Computed values

Crystal  Symmetry  System  Functional  Hole mass (harmonic mean over directions) [m_e]
CI2Se4  Pna2_1, No. 33  pressure: 6 GPa  r2SCAN+rVV10  1.378